crystal; case; method; remark; result
Ge-I; Zn on a lattice site, charge -2, no free-carrier scattering; HSE06 (partly with r2SCAN force constants) + T-matrix and Boltzmann transport; the same calculation in r2SCAN missed its lab check on dopants that give free carriers; "κL at 300 K with 1 × 10¹⁷ defects/cm³ 66.5 W/mK; lattice thermal conductivity κL (300 K, 1e18 defects/cm³) 66.1 W/mK; 300 K lattice thermal conductivity at a defect density of 1E19 cm-3 63.3 W/mK; kph (300 K, defect conc. 1e20 cm⁻³) 49.5 W/mK; phononic thermal conductivity at 300 K with 1 × 10²¹ defects per cubic centimetre 25.9 W/mK"
gaseous Al(C5Me5)Me⁻; singlet, rearranged, anion of: methyl(pentamethylcyclopentadienyl)aluminium; ωB97X-D3(BJ); -; Hirshfeld charge on Al 0.03 e
hydroxylated (-111) surface of monoclinic HfO2 with 2.3 terminal and 2.3 bridging OH groups per nm²; "N atom (in C6H18N3Zr; bonded to 2 C and Zr) of the adsorbed product of the step O-H* + Zr(NMe2)4 → O-Zr(NMe2)3* + HNMe2, coverage 0.76 per nm²"; r2SCAN on r2SCAN+rVV10 geometries; the product may have lower forms; "Bader charge on N in the ground state -1.30 e; final-state partial charge on N from Bader analysis, including the charge of the core hole -1.21 e; change in adsorbate Bader electron population from the ground state to the core-hole state (overestimates electron transfer) 0.21"
V_O defect in amorphous In-Zn oxide, In/Zn = 1/1; 162-atom sample no. 4, Fermi level at the conduction band minimum, against ½O2; DD-PBE0; "a learned potential made the glass; not checked against measurements; the highest saddle's energy is only estimated"; sum of the lowest formation energy and the long-range migration barrier, charge +2 3.36 eV
hydroxylated rutile SnO2(110), with 4.7 terminal OH and 4.7 bridging OH per nm², after replacing 2.3 OH per nm² by Cl; 1.29 nm² cell; r2SCAN+rVV10; sensitive to the slab's thickness; "valence-band maximum (VBM) of the upper half-slab on the absolute vacuum scale -7.57 eV; E_CBM − E_vac for the slab's top half -5.72 eV"
an isolated pair of neutral Nb and Pd atoms; lowest electronic state found, head-on collision, by centre-of-mass energy; scalar-relativistic r2SCAN; not checked against measurements; "classical turning point at 1000 eV 0.684 Å; classical turning point at 3000 eV 0.4843 Å"
Ru vacancy on the Ru/Si-terminated (110) surface of CsCl-type RuSi; ideal cut; RPBE; the same calculation in r2SCAN missed its lab check on pure metals' adatoms; "migration barrier along [001] 1.82 eV; effective diffusion barrier along [001], formation energy plus migration barrier, stoichiometric crystal at 300 °C 2.09 eV; migration barrier across [001] 2.96 eV; activation energy for diffusion perpendicular to [001] (formation + migration), stoichiometric crystal at 300 °C 3.23 eV"
a-InGaO (In:Ga = 1:5); "H atom (neighbours Ga at 1.61 Å (which has 4 O), Ga at 2.03 Å (5 O); nearest O at 2.56 and 2.56 Å) at an O vacancy holding one H (charge -1; as H on metal; the missing O was bonded to 3 Ga; nearest metals Ga at 1.9 Å, Ga at 2.0 Å, Ga at 2.6 Å, Ga at 3.2 Å and Ga at 3.4 Å)"; LAK on r2SCAN geometries; "such values missed their lab check, which had only other elements; a learned potential made the glass; metals trap two of the electrons, and in HSE06 such forms are almost never as stable as charge +1"; "C_Q (e²qQ/h) of ²H 0.084 MHz; quadrupole asymmetry parameter η 0.08"